formula; system; functional; remark; ΔE for filling V_O with ½Cl2 (q = 0 → +1, EF = E_CBM, negative if favorable) [eV]; ΔE for filling V_O with ½Cl2 (q = +2 → +1, EF = E_CBM, negative if favorable) [eV]
Cl on O's site in amorphous In2O3; mean over sites; HISS; "a learned potential made the glass; not checked against measurements; the sites that gave a value needn't be typical"; -1.74; -1.61